Calculations on the [TaO(NH3)(OH)3(H2O)] species in an aqueous medium (singlet state, distorted octahedral geometry) with ωB97M-V/SMD//B3LYP-D4 with no outer waters yield a Wiberg bond index (WBI) for Ta–N(ammonia) of 0.35, a WBI for the terminal Ta–oxo bond of 1.71, a smallest WBI between Ta and coordinated OH⁻ of 0.74, a largest Ta–O(hydroxo) Wiberg bond index of 0.80 and a Wiberg bond index (WBI) of the Ta–water bond of 0.20.